1. HfC (Fm-3m), interstitial F, F on the C site with the host atom pushed off it, p(HF) = p(H2) = 1 bar, assuming no compound formation: r²SCAN+rVV10 on rescaled r²SCAN geometries (remark: not checked against measurements) base-10 logarithm of the solid solubility of fluorine at 100 °C in atoms per matrix atom -42.4, base-10 logarithm of the solid solubility of fluorine at 400 °C in atoms per matrix atom -25.0, base-10 logarithm of the solid solubility of fluorine at 800 °C in atoms per matrix atom -16.8